DFT results

hydrogenated amorphous silicon, with 10% H (modelled as H12Si108), reaction Si-Si + H2S → Si-SH + H-Si of one molecule with one Si-Si bond, at one 2.29 Å bond picked as typical, with the attacked Si bonded to 1 H and 3 Si, and the leaving Si to 4 Si at angles of 103°, 113° and 123° to the bond | transition-state theory on r2SCAN+rVV10 (remark: not checked against measurements; a learned potential made the glass; the attacked bond doesn't fully break; no tunnelling or back reaction) | pre-exponential factor including the ZPE term at 25 °C (log10 of the value in s⁻¹) 14.6 | log10(k/s⁻¹) at 400 °C, with the molecule already next to the bond 2.6 | pre-exponential factor including the ZPE term at 400 °C (log10 of the value in s⁻¹) 13.4 | log10(k/s⁻¹) at 900 °C, with the molecule already next to the bond 6.9 | pre-exponential factor including the ZPE term at 900 °C (log10 of the value in s⁻¹) 13.1
cubic Y2O3 (space group Ia-3), Ca on Y's site next to Hf on Y's site, charge +1, spin 1/2, on the Y site with 6 O at a mean 2.28 Å and the Y site with 6 O at a mean 2.28 Å, about C1 symmetry, nucleus: O with 3 Y at 2.24 to 2.29 Å and 1 Ca at 2.35 Å, 2.95 Å from the atom with the most spin | PBEsol on HSE06 geometries | isotropic hyperfine interaction with the oxygen-17 nucleus -1.77 MHz | anisotropic ¹⁷O hyperfine coupling constant b (A∥ = a + 2b) -7.45 MHz | ¹⁷O NQCC 0.96 MHz | Voronoi spin population of the atom 0.050 electrons
CH3OH* dissociation to CH2OH* and H* on the Ir(111) surface with 1.9 preadsorbed EtCp ligands per nm², surface cell area 1.61 nm² | RPBE//rev-vdW-DF2 (remark: the reactant is unbound in this method, so this means little) | barrier height from the adsorbed reactant to the transition state 0.84 eV
clean Cu2O(111), C atom (in C2H5Zn; bonded to 3 H and C, and to Cu of the surface) of reacted ZnEt2 (split into C2H5Zn (on Cu and O) and C2H5O (with O from the slab, with no bond to the surface)), adsorbed at an areal density of 0.81/nm² | r2SCAN ΔSCF on r2SCAN+rVV10 geometries (remark: not checked against measurements; another termination may be more stable; the surface is metastable, as it has a lower form; includes a rearrangement of the slab; other products may be lower) | ΔBE(C 1s) relative to the C bonded to 3 H and C in gaseous diethylzinc -0.12 eV | initial-state part of the C 1s shift (relative to C bonded to 3 H and C in gaseous ZnEt2) 2.16 eV | core-hole screening (final-state) term of the C 1s binding energy shift w.r.t. C with 3 H and one C neighbors in gas-phase DEZ -2.28 eV